DFT results

crystal  space group  case  theory  remark  result
KSbP2  Fd-3m  -  DFT (PBE)  -  density of electronic states g(E) within roughly 0.2 eV on either side of the Fermi level 0.960 states/eV per atom
trigonal ordered ScIn0.5Ga0.5O3  P-3m1  (0001) plane strained biaxially by -1.6%  DFT (PBEsol)  -  lattice parameter a 3.307 Å; c-axis lattice parameter 12.51 Å; crystal density 5.195 g/cc; average nearest-neighbor distance 2.043 Å; minimum first-shell distance around O 1.909 Å; maximum distance from O to its first-shell neighbors 2.196 Å
monoclinic ordered Na0.5Li1.5CrO3  P2/c  -  r2SCAN meta-GGA  -  net spin moment 0.0 μ_B/atom
orthorhombic Hf2VCN2  Immm  (001) plane strained biaxially by -1.2%  DFT (PBE)  doubtful  lattice parameter a 3.154 Å; unit-cell parameter b 4.337 Å; c-axis lattice parameter 9.583 Å; crystal density 11.35 g/cc; average nearest-neighbor distance 2.169 Å; minimum first-shell distance around N 2.169 Å